DFT results

According to r2SCAN, Zr3IrGa3Ge2 (P-62m) has a nearest neighbours (Ir–Ga) of 2.56 Å, a nearest neighbours (Ga–Ge) of 2.61 Å and a nearest neighbours (Zr–Ge) of 2.83 Å.
According to r2SCAN, yttrium oxytungstate (P4_2/mnm) has a nearest neighbours (W–O) of 1.93 Å and a nearest neighbours (Y–O) of 2.23 Å.
According to r2SCAN, V12NiAl3 (Pmmm) has a nearest neighbours (V–V) of 2.19 Å, a nearest neighbours (V–Ni) of 2.60 Å and a nearest neighbours (V–Al) of 2.62 Å.
At the r2SCAN level, Zr2ZnSi (P2_1/m) shows a nearest neighbours (Zn–Si) of 2.45 Å and a nearest neighbours (Zr–Si) of 2.76 Å.
According to r2SCAN+U, KSrTiF6 (Imma) has a nearest neighbours (Ti–F) of 1.94 Å, a nearest neighbours (Sr–F) of 2.37 Å and a nearest neighbours (K–F) of 2.77 Å.
At the r2SCAN level, LaBeGe2 (Cmcm) shows a nearest neighbours (Be–Ge) of 2.31 Å and a nearest neighbours (La–Ge) of 3.18 Å.
At the r2SCAN+U level, Rb2NaPuBr6 (P2_1/c) shows a nearest neighbours (Pu–Br) of 2.88 Å, a nearest neighbours (Na–Br) of 2.92 Å and a nearest neighbours (Rb–Br) of 3.47 Å.
According to r2SCAN, Sc2Mg5Zr (Amm2) has a nearest neighbours (Mg–Mg) of 3.05 Å, a nearest neighbours (Sc–Mg) of 3.05 Å and a nearest neighbours (Mg–Zr) of 3.07 Å.
According to r2SCAN+rVV10, MgHgSe2 (Pmn21) has a nearest neighbours (Mg–Se) of 2.56 Å and a nearest neighbours (Hg–Se) of 2.65 Å.
According to r2SCAN, Ag6InSb (Pmm2) has a nearest neighbours (Ag–Ag) of 2.93 Å, a nearest neighbours (Ag–In) of 2.94 Å and a nearest neighbours (Ag–Sb) of 2.98 Å.
According to r2SCAN, KV2O4(IO3)3 (Ima2) has a nearest neighbours (V–O) of 1.61 Å, a nearest neighbours (I–O) of 1.79 Å and a nearest neighbours (K–O) of 2.75 Å.
At the r2SCAN level, Ba4Pt3Zn (Pmm2) shows a nearest neighbours (Pt–Zn) of 2.60 Å, a nearest neighbours (Pt–Pt) of 2.98 Å and a nearest neighbours (Ba–Pt) of 3.22 Å.
At the r2SCAN level, PdAg4Au3 (C2/m) shows a nearest neighbours (Ag–Ag) of 2.85 Å, a nearest neighbours (Pd–Ag) of 2.85 Å, a nearest neighbours (Au–Au) of 2.86 Å and a nearest neighbours (Pd–Au) of 2.87 Å.
According to r2SCAN+rVV10, RbCaNpCl6 (P-31c) has a nearest neighbours (Ca–Cl) of 2.73 Å, a nearest neighbours (Np–Cl) of 2.75 Å and a nearest neighbours (Rb–Cl) of 3.25 Å.
At the r2SCAN level, LaNiAl (P21/c) shows a nearest neighbours (Ni–Al) of 2.40 Å and a nearest neighbours (La–Ni) of 2.70 Å.
According to r2SCAN, Bi4V2O11 (P2_1/c) has a nearest neighbours (V–O) of 1.66 Å and a nearest neighbours (Bi–O) of 2.18 Å.